## otherwise H-covered Si(001)-2×1, band of the symmetric Si-H stretch of SiH3 bonded to Ge (one mode per cell) at the reacting site after the step SiH4(g) → SiH3* + H* (at the two atoms of one dimer (bare Si and bare Ge)), 2.4 nm² cell
r²SCAN+rVV10 results
remark: not checked against measurements; this method's intensities are noisy on Si and Ge, and weak ones by twofold or more; the product may have lower forms
infrared intensity (per cell, field normal to the surface): 26 km/mol

## P substituting for Sc at the Σ3 (112)[1-10] symmetric tilt grain boundary in L12 Al3Sc, solute coverage 0.61 atoms/nm²
LAK + Landauer transport results
remark: the same calculation in r2SCAN missed its lab check on pure metals' clean boundaries; may not be converged
specific resistance added to the clean boundary's: 0.050 fΩ m²
specific resistance: 1.82 fΩ m²
mean electron reflection probability: 50.5 %
Landauer conductance per area: 0.2776 ×10¹⁵ S/m²

## Ni(110) surface carrying 1.5 adsorbed hydrogen atoms per nm², with no termination before adsorption, reaction 1/2 H2(g) → H(surface), simulation cell with a 0.68 nm² cross-section parallel to the surface
rev-vdW-DF2//r²SCAN+rVV10 results
remark: r2SCAN+rVV10 missed its lab check; its electronic state is in doubt
mean reaction energy (from zero up to this coverage): -0.38 eV

## gas-phase reaction CH3CH(CH3)NC(CH3)NC(CH3)CH3 → CH3CHNC(CH3)NC(CH3)CH3 + CH3
r²SCAN+rVV10//PBE0-D3(BJ) results
remark: not checked against measurements
reaction enthalpy at 298 K: 267.0 kJ/mol

## a 4-atom Mo cluster on bare TiN(111), ending in Ti, lowest form found, unreacted with the surface
RPBE results
remark: the same calculation in r2SCAN+rVV10 missed its lab check; the program warned about an electronic state; the slab's magnetism may be an artefact
binding energy per atom against isolated adatoms (positive if bound): 0.89 eV
energy to detach one atom as an isolated adatom: 1.28 eV

## the gas-phase dissociative ionization e⁻ + Al(hfac) → Al⁺ + hfac + 2 e⁻, hfac: hexafluoroacetylacetonato
r²SCAN-D4//ωB97X-D3(BJ) results
remark: not checked against measurements
thermochemical threshold energy at 0 K: 11.34 eV

## amorphous Si3N4 with 4.3 NH2 and 4.3 NH per 100 Å² of surface, bis(acetylacetonato)dioxomolybdenum adsorbed on a full inhibitor layer of acetylacetone (enol) (bound by Hacac + NH2* → C5H7O2* + NH3; 3.4 per nm²), cell footprint 1.16 nm²
r²SCAN+rVV10 results
remark: not checked against measurements; crowded by its periodic images; one patch of a glass that a learned potential made; the slab has a lower form
molecular adsorption energy (negative if bound): -1.09 eV

## the aqueous equilibrium [RuF4(H2O)2] + F⁻ ⇌ [RuF5(H2O)]⁻ + H2O
r²SCAN-D4/SMD//B3LYP-D4 with no outer waters results
remark: the same calculation in ωB97M-V/SMD missed its lab check; the method's mean absolute error on like measurements is 8.8 log units
log10 of the binding constant at 25 °C: 17.4

## gas-phase dissociative electron attachment e⁻ + SiCpF → SiCp⁻ (rearranged) + F
r²SCAN-D4//ωB97X-D3(BJ) results
remark: not checked against measurements; a ground state's spin is unsure
thermochemical threshold energy at 0 K: 5.58 eV

## the gas-phase dissociative electron attachment e⁻ + GaH3(PMe3) → GaH2(PMe3)⁻ + H
B2GP-PLYP-D3(BJ)//ωB97X-D3(BJ) results
remark: not checked against measurements
thermochemical threshold energy at 0 K: 2.82 eV

## the reaction Rh(CH2CHCH2)3(g) + AlI3(g) + 3/2 H2(g) → RhAl(s) + 3 CH3CHCH2(g) + 3/2 I2(g)
CCSD(T) with measured sublimation enthalpies and rev-vdW-DF2's formation energy of the solid results
reaction enthalpy at 298 K: -0.94 eV

## Ta (Im-3m), randomly placed interstitial B atoms, 12.0 per 100 lattice sites, atoms at rest, averaged over directions
LDA + Kubo-Greenwood on PBEsol geometries results
remark: not checked against measurements
residual resistivity: 59.3 μΩ cm
residual resistivity per defect concentration: 4.9 μΩ cm per % of sites

## 4H-CSi, defect pair of an O-on-C substitution and a S-on-C substitution, 4H, q = +2, C1 defect symmetry
r²SCAN results
mean distance from O to 2 Si neighbours (for the defect's O): 1.755 Å
net spin moment: 0 μB

## amorphous In-Zn oxide (In:Zn = 1:3), O atom (bonded to 1 In and 3 Zn; 3.01 Å from the defect) at an O vacancy (charge 0; the missing O was bonded to 1 In and 3 Zn; nearest metals In at 1.7 Å, Zn at 1.8 Å, Zn at 1.9 Å, Zn at 2.3 Å and Zn at 3.4 Å)
LAK on r²SCAN geometries results
remark: such values missed their lab check; a learned potential made the glass
quadrupole coupling C_Q of ¹⁷O: -2.14 MHz

## aqueous complex formation ([Cu(H2O)6]^2+ + CHO2^- = [Cu(CHO2)(H2O)5]^+ + H2O), ligand, in any protonation state: formate
LC-ωPBE-D3(BJ)/SMD//B3LYP-D4 with no outer waters results
remark: the same calculation in ωB97M-V/SMD missed its lab check; the method's mean absolute error on like measurements is 8.8 log units
log10 of the binding constant at 25 °C: 8.9

## cubic AlPt (P213), substrate-free layer, 0.56 nm thick, parallel to the (111) plane, 8 atomic layers thick, inequivalent surfaces, Pt termination on top, cleaved 0.87 Å above the next Al plane
PBEsol on rescaled r²SCAN geometries results
density of states at the Fermi level: 0.392 states/(eV atom)

## a 4-atom Mn cluster on monolayer MoS2
r²SCAN+rVV10 results
remark: this method missed its lab check; reactions weren't searched for, so a lower one may exist
energy of a form that breaks surface bonds, relative to the lowest intact form: -2.22 eV

## the reaction CF2O* → CFO* + F* on Rh(211)
RPBE//rev-vdW-DF2 results
activation barrier from the adsorbed reactant: 0.16 eV
energy of the transition state relative to the gas-phase reactant: 0.12 eV

## bixbyite In2O3 (Ia-3), N on O's site next to interstitial H, charge +1, spin 1/2, about C1 symmetry, nucleus: O with 4 In at 2.12 to 2.23 Å, 2.89 Å from the atom with the most spin
r²SCAN on HSE06 geometries results
remark: this charge is never the stable one
net spin on the atom (in its Voronoi cell): 0.043 electrons

## product complex for the gas-phase ligand-exchange reaction InF3 + AlH(CH3)2 → InHF2 + Al(CH3)2F, calculated as a singlet
PW6B95-D3(BJ)//ωB97X-D3(BJ) results
remark: not checked against measurements
enthalpy at 298 K relative to the separated reactants: -371.9 kJ/mol

## Si-terminated C40 NbSi2(10-10) with a flat, clean surface, cut with its top layer 0.66 Å above the next (Si) layer, termination variant 1, primitive surface cell
PBEsol + Boltzmann transport results
remark: the same calculation in r2SCAN missed its lab check on pure metals
diffuseness 1 - p of electron scattering (share of drift momentum lost, 0 if specular): 0.279
added resistivity times thickness per surface of a thick film (averaged over current directions): 9.01 μΩ cm nm
added resistivity times thickness per surface of a thick film (current along [1-210]): 8.08 μΩ cm nm
added resistivity times thickness per surface of a thick film (current along [0001]): 9.95 μΩ cm nm
diffuseness 1 - p of electron scattering (share of drift momentum lost, 0 if specular) (before relaxation): 0.264
added resistivity times thickness per surface of a thick film (if it were fully diffuse): 32.24 μΩ cm nm

## B-doped Si (Fd-3m, 9.2×10²⁰ cm⁻³, 1.85 at.% substitutional B), neutral dopants arranged periodically, fixed undoped r2SCAN cell, without spin-orbit interaction
TASK on r²SCAN geometries results
remark: not checked against measurements
band velocity relative to the undoped band's (corrected for the array's band folding, at the Fermi surface): 1
spectral weight kept by the unfolded band (at the Fermi surface): 99 %
share of the band on B (at the Fermi surface): 2.6 %
share of the band on the replaced atom before doping (at the Fermi surface): 1.9 %

## tetragonal (P42/nmc) Hf0.5Zr0.5O2:Be with Be at a cation-site fraction of 6.25% and compensating V_O at an O-site fraction of 3.12%, no applied stress, one SQS realization with cell contents Hf15Zr15Be2O62
PBEsol results
remark: not checked against measurements
mean optical permittivity: 5.18

## an isolated pair of neutral Ge and Ba atoms, lowest electronic state found, relative to the separate atoms
scalar-relativistic r²SCAN results
remark: not checked against measurements
interaction energy (1.3 Å apart): 62.11 eV
interaction energy (1.4 Å apart): 41.95 eV
interaction energy (1.5 Å apart): 28.06 eV
interaction energy (1.6 Å apart): 18.50 eV
interaction energy (1.8 Å apart): 7.431 eV
interaction energy (2 Å apart): 2.277 eV